Calculations on americium(III) oxychloride (space group P4/nmm, No. 129) with HSE06 (remark: doubtful) yield a DOS within ~0.4 eV of EF of 0.000 states/eV per atom.
With SCAN, we obtain for vanadium at the hafnium position in Ba₃Hf₂O₇ (space group I4/mmm, No. 139) (1/4 substitution) a max. atomic spin moment ms of 0.976 Bohr magnetons.
Calculations on La₃Ag₂Al₇ (space group R3̄m, No. 166) with optB88-vdW yield a DOS within ~0.4 eV of EF of 0.431 states/eV per atom.
Calculations on TaWSSe₃ (space group Cm, No. 8) with r²SCAN+D3(BJ) yield a DOS within ~0.4 eV of EF of 0.324 states/eV per atom.
With PBEsol, we obtain for a (100) film of CuFeSb (about 8 Å thick, with Au for the outermost Cu) a mean nearest-neighbour distance of 2.551 Å, an out-of-plane distance between the outermost atoms of 6.587 Å and a nearest-neighbour separation between a substitutional atom and the host film of 2.698 Å.
With PBEsol, we obtain for P_As⁰ (site 2 of 5) in In₄Al₄P₃As₅ (space group Cm, No. 8) (32-atom simulation cell, with respect to the elemental phases) an E_f of -0.14 eV.
Calculations on BaPdIn(110) surface (space group P2₁3, No. 198) (10.1-Å-thick slab) with r2SCAN yield a DOS within ~0.2 eV of EF of 0.642 states/eV per atom.
Calculations on ordered GaP₀.₆Sb₀.₄ (space group Imm2, No. 44) with PBEsol yield a calculated minimum direct band gap of 0.203 eV.